Calculated properties

When Co2Ag (I4/mmm, no. 139) is calculated with AM05 (remark: doubtful: it includes the strain energy of another functional's geometry), the ΔH_f is 0.30 eV/atom.

We ran HSEsol on MgSnSbAs (Cc, no. 9) and found that its computed band-gap energy is 0.91 eV.

We ran HSE06 hybrid DFT on MgCoPtSi2 (Amm2, no. 38) (2 + 2 superlattice) (remark: doubtful: it includes the strain energy of another functional's geometry) and found that its ΔH_f is -0.42 eV/atom.

We ran r2SCAN meta-GGA on zinc-blende HgSe (F-43m) and found that its K_0 is 50 GPa. Experimentally, it has a bulk modulus of 48.3 GPa.

When BaSr2SnO (P4/mmm, no. 123) is calculated with SG4, the mean atomic volume is 28.3 Å³/atom.

When Hf2Zr2MnFe3 (P4mm, no. 99) (2 + 2 superlattice) is calculated with PBEsol+DMFT, the largest persistent d-electron local moment in the paramagnet is 0.497 μ_B, the highest instantaneous on-site magnetic moment of the d electrons is 1.906 μ_B and the m*/m_band is 1.445.

When Mg2Ag3Hg (P-3m1, no. 164) is calculated with HSE06 hybrid DFT (remark: doubtful: it includes the strain energy of another functional's geometry), the ΔH_f is -0.18 eV/atom.

When LiCoIrSi (F-43m, no. 216) (1 + 1 superlattice) is calculated with DFT-LDA, the electronic DOS in a window of about ±0.4 eV centered on the Fermi energy is 0.565 states/eV per atom, the polycrystalline shear modulus in the Voigt-Reuss-Hill approximation is 121.0 GPa, the E_VRH is 309.0 GPa, the maximum zone-centre phonon frequency ω_max of the modelled cell is 545.4 cm⁻¹, the Poisson's ratio ν_H in the Hill approximation is 0.277 and the longitudinal sound speed in the polycrystalline material is 5.977 km/s.

When wurtzite GeC (P63mc) is calculated with HSE06 hybrid DFT, the mean atomic volume is 11.8 Å³/atom.

We ran r2SCAN meta-GGA on YLuNb2O8 (C2, no. 5) (1 + 1 superlattice) and found that its hole effective mass (harmonic mean over directions) is 1.813 m₀.

We ran DFT (PBEsol) on W2Rh4CuNi (P4/nmm, no. 129) (2 + 2 superlattice) and found that its electronic DOS in a window of about ±0.4 eV centered on the Fermi energy is 0.717 states/eV per atom.

When K6OS2 (P-3m1, no. 164) is calculated with optB88-vdW (remark: doubtful), the hole effective mass (harmonic mean over directions) is 1.674 m₀.

We ran r2SCAN meta-GGA on ordered Mg0.5Zn1.5CoSn (P3m1, no. 156) and found that its mean atomic volume is 16.1 Å³/atom.

When NbTiMoCo (P4mm, no. 99) is calculated with PET-OMat-S (machine-learned potential), the mean atomic volume is 15.2 Å³/atom.

When ordered AlSb0.5As0.5 (Cmmm, no. 65) (1 + 1 superlattice) is calculated with EV93, the mean electronic dielectric constant ε_∞ is 9.304, the strong-absorption onset (α = 10 μm⁻¹) is 2.657 eV, the power reflection coefficient at 589 nm is 31.95 %, the index of refraction n for 589 nm light is 3.599, the absorption index k at 589 nm is 0.080 and the index of refraction n for 193 nm light is 0.958.

When zinc-blende BP is calculated with DD-PBE0, the 50th-percentile optical transition energy is 6.870 eV.

When Y6PdPtZn4 (Pmmm) (1 + 1 superlattice) is calculated with WC, the computed band-gap energy is 0.00 eV.

When Mo2AsP (Pmm2) (1 + 1 superlattice) is calculated with MACE-MPA-0 (machine-learned potential), the K_0 is 213 GPa.

When ordered BaZn2Si1.5Ge0.5 (Amm2, no. 38) is calculated with MGGAC, the computed band-gap energy is 0.00 eV.

When Co2AgAl (P4/mmm, no. 123) is calculated with DFT-LDA, the electronic DOS in a window of about ±0.4 eV centered on the Fermi energy is 1.171 states/eV per atom, the DOS spin polarization near E_F is -65.55 %, the highest spin moment of any atom is 0.985 μ_B, the magnetocrystalline anisotropy energy E_MCA (positive favors an easy axis) is -0.114 meV per atom, the E_MCA/V (easy axis positive) is -1.499 MJ/m³ and the element-resolved orbital moment for the most magnetic element is 0.066 μ_B.

When CdZn5S6 (R3) is calculated with DFT-LDA (remark: doubtful: it includes the strain energy of another functional's geometry), the ΔH_f is -0.84 eV/atom.

When Ni2CuSn (Amm2, no. 38) is calculated with SOGGA, the electronic DOS in a window of about ±0.4 eV centered on the Fermi energy is 0.588 states/eV per atom.

When Hf2ZrScNb4 (Cmm2) (1 + 1 superlattice) is calculated with vdW-DF2, the ΔH_f is 0.09 eV/atom.

We ran DFT-LDA on wurtzite GaAs (P6_3mc, no. 186) and found that its elastic stiffness constant C44 is 35.30 GPa, its Poisson's ratio ν_H in the Hill approximation is 0.259, its Vickers hardness H_V from an empirical formula is 6.606 GPa, its longitudinal sound speed in the polycrystalline material is 4.996 km/s, its shear sound speed (polycrystalline) is 2.851 km/s and its Debye temperature derived from elastic moduli is 335.1 K. As measured, GaAs (F-43m) has a Poisson's ratio of 0.24, a longitudinal speed of sound of 5.09 km/s (298 K) and a transverse speed of sound of 3.35 km/s (300 K). As measured, GaAs (phase not stated) has a Knoop hardness of 750 kgf/mm² (single crystal, 25 g indentation load). As measured, GaAs (zincblende, F-43m) has a Debye temperature of 344 K (300 K).